With SevenNet-l3i5 (machine-learned potential), we obtain for SrPbHf2O6 (P4/mmm) a mean atomic volume of 14 A^3/atom.
Calculations on BaRu2As2 (I4/mmm) (at 20 GPa) with TPSS yield a mean atomic volume of 18 A^3/atom.
With WC, we obtain for Au2BaSnO4 (P-3m1) a mean atomic volume of 19 A^3/atom.
With DFT-LDA, we obtain for zinc blende GaSb (F-43m) a mean atomic volume of 28 A^3/atom.